DFT results

LDA predicts that YPd2Bi (P4/mmm, tetragonal) (67% unlike-species pairs, P4/mmm ordering) (remark: doubtful) has a density of states within about 0.4 eV of the Fermi level of 0.512 states/eV per atom.
BLYP gives Ga4Al2N3AsP2 (R3, rhombohedral) a density of states within about 0.4 eV of the Fermi level of 0.079 states/eV per atom.